Within LDA, a slab model of the (010) surface of CaZrO3 (calcium zirconate) (ca. 10 Å thick, in the ordered crystal's own setting) is found to have an E_vac − E_CBM of 1.57 eV.

Within EV93, the Sc2S2Te(0 1 0) surface in #71 (5.1 Å thick film) is found to have an E_vac − E_CBM of 3.45 eV.

Within GGA-PBEsol, the NaAlSe2(0 0 1) surface in #12 (11.3 Å thick film) is found to have an E_vac − E_CBM of 3.61 eV.

Within EV93, the SrSnS2(0 1 0) surface in #11 (8.3 Å thick film) is found to have an E_vac − E_CBM of 2.58 eV.

Within N12-SX, the Ti2N2O(0 1 0) surface in #36 (12.0 Å thick film) is found to have an E_vac − E_CBM of 2.14 eV.

An ultrathin sheet of Mo2Se3Te in #12 (1 ML) was studied in OFR2 (remark: doubtful), where its E_vac − E_CBM equals 3.96 eV.

An ultrathin sheet of In2S3 (indium(III) sulfide) in #36 (2 layers thick) was studied in LDA, where its E_vac − E_CBM equals 5.30 eV.

A sheet of TaS2H in R3m (2 layers) was studied in TASK, where its E_vac − E_CBM equals 3.78 eV.

A sheet of Mo2S3Te in Pmc21 (1 layer) was studied in sX-LDA (remark: doubtful), where its E_vac − E_CBM equals 4.82 eV.

the Ga3N2P(0 1 0) surface in #36 (8.8 Å thick film) was studied in r2SCAN+D4, where its E_vac − E_CBM equals 3.68 eV.

Within GGA-PBEsol, Co substituting for Fe in a sheet of YFeF6 (25% Co) is found to have an E_vac − E_CBM of 7.48 eV.

A (0 0 1) slab of CoPSe (cobalt phosphoselenide) in #198 (8.3 Å thick film) was studied in GGA-PBEsol, where its E_vac − E_CBM equals 4.86 eV.

A (1 0 0) slab of TiSiO4 (titanium orthosilicate) in #113 (6.6 Å thick film) was studied in HSE, where its E_vac − E_CBM equals 4.86 eV.

Within GGA-PBEsol, the (100) surface of SnSi4C in Imm2 (3.6 Å film) is found to have an E_vac − E_CBM of 4.03 eV.

A (0 1 0) slab of SrTeO4 (strontium tellurate) in #13 (6.0 Å thick film) was studied in PBEsol+D3, where its E_vac − E_CBM equals 3.34 eV.

Within r2SCAN+D4, the (010) surface of SrBiO2Cl in P21/m (4.2 Å film) is found to have an E_vac − E_CBM of 2.44 eV.